First-principles data

[rev-vdW-DF2] ordered SnS0.5Se0.5, nanosheet, ε_xx = +2.4%, other strain components zero, x ∥ shortest lattice vector (remark: doubtful): electron affinity χ = 3.63 eV